According to LAK on r2SCAN geometries, an O atom (neighbours Ga at 1.84 Å (which has 4 O), Zn at 1.99 Å (4 O), Zn at 2.07 Å (5 O), Zn at 2.31 Å (5 O); 2.62 Å from the defect) at interstitial H (charge 0; as H on metal; nearest metals Zn at 1.7 Å, Ga at 2.1 Å, Ga at 2.6 Å, In at 2.9 Å and In at 3.3 Å) in amorphous InGaZnO4 (cooled at 3 K/ps) (remark: a learned potential made the glass; the structure isn't a minimum in HSE06; this form is never the stable one in HSE06) has an isotropic ¹⁷O hyperfine coupling of -30.5 MHz, a principal ¹⁷O hyperfine value (smallest in size) of -14.3 MHz, a principal ¹⁷O hyperfine value (middle in size) of -14.6 MHz and a principal ¹⁷O hyperfine value (largest in size) of -62.6 MHz.